Computed values

Formula, Space group, System, Theory, Remark, Result
triclinic In3Ga3NP4As, "P1, no. 1", -, PET-OMAD-S (machine-learned potential), -, compression modulus 76 GPa
monoclinic Bi2Sb4S4Te5, "Cm, no. 8", "two-dimensional (2D) nanosheet, 2 monolayers", optPBE-vdW, -, E_vac − E_CBM 4.82 eV
tetragonal Mg4ZnSn3 intermetallic, "P4/mmm, no. 123", "(110) surface plane, d_slab = 6.8 Å", HISS, -, computed bandgap 0.00 eV
hexagonal HfAuZn4 intermetallic, "P6/mmm, no. 191", "(11-20) surface plane, d_slab = 4.3 Å", r²SCAN, -, DOS near EF (about ±0.2 eV) 0.635 states/eV per atom
monoclinic potassium scandium titanium oxide KScTi2O6, "C2/c, no. 15", "(001) surface plane, d_slab = 5.9 Å", HSE06, -, computed direct band gap 5.281 eV
orthorhombic MgZnAg4Si2S8, "Amm2, no. 38", -, PBEsol, -, vL (polycrystal) 4.793 km/s; transverse elastic wave velocity in the polycrystal 2.165 km/s; elastic-constant Debye temperature TD 265.1 K
tetragonal Co4Pt5Zn intermetallic, "P4/mmm, no. 123", -, r²SCAN, -, DOS near EF (about ±0.4 eV) 0.736 states/eV per atom; spin polarization P close to the Fermi level -61.10 %; largest single-site spin moment (m_max) 2.143 μB
tetragonal iridium copper oxide Ir2CuO6, "P4_2/mnm, no. 136", -, r²SCAN, -, DOS near EF (about ±0.4 eV) 0.661 states/eV per atom
orthorhombic magnesium cadmium zinc oxide Mg6CdZnO8, "Cmmm, no. 65", -, r²SCAN, -, lattice parameter a 6.079 Å; cell length b 17.25 Å; unit cell dimension c 3.027 Å
rhombohedral Ti3Mo2 intermetallic, "R-3m, no. 166", -, MACE-MPA-0 (machine-learned potential), -, volume per atom 16.2 Å³ per atom
trigonal cesium potassium rhodium fluoride CsKRhF6, "P3m1, no. 156", -, SevenNet-0 (machine-learned potential), doubtful: it relaxed to a cell whose proportions differ from the given one's by over 8%, volume per atom 19.0 Å³ per atom
In7GaP4As4, Pmm2, "neutral O interstitial, 32-atom cell", LDA, -, computed energy separation between the highest filled and lowest empty states 0.000 eV
rhombohedral sodium lithium rhodium chloride Na2LiRhCl6, "R3, no. 146", "Rh_i[0], 30-atom simulation cell", r2SCAN+D3(BJ)-ATM, -, total spin moment ms of the cell 1 μB; largest single-site spin moment (m_max) 1.503 μB
beta-MoGe2, "I4/mmm, no. 139", -, HSE03, -, DOS near EF (about ±0.4 eV) 0.132 states/eV per atom
rhombohedral cobalt copper sulfide Co3CuS8, "R-3, no. 148", "Ir_Co, 1 out of 6", PBEsol+DMFT, -, highest long-lived on-site d-electron moment in the paramagnetic (PM) phase 0.696 μB; largest equal-time local magnetic moment of any d shell 1.483 μB
D022 TaAl3, I4/mmm, "Ag substituting for Ta, 1 in 9", PET-OMAD-S (machine-learned potential), -, substitution energy E_sub 1.60 eV